Formula; Space group; Case; Method; Remark; Result
zinc-blende InP; F-43m; Cd on In's site next to P on In's site, charge +1, atom: Cd with 4 P at 2.52 to 2.67 Å, part of the defect; HSE06 ΔSCF on r²SCAN geometries; "such values missed their lab check, which had only other elements; one k-point can split like atoms by about 0.3 eV"; Cd 3d core-level binding energy shift relative to substitutional Cd on the In site in charge state -1 0.62 eV
zinc-blende CdTe; F-43m; vacancy of Cd next to a vacancy of Te, charge 0, atom: Cd with 3 Te at 2.76 to 2.78 Å, 3.5 Å from the defect; HSE06 ΔSCF on r²SCAN geometries; such values missed their lab check, which had only other elements; change in cadmium 3d binding energy from its perfect-crystal value 0.56 eV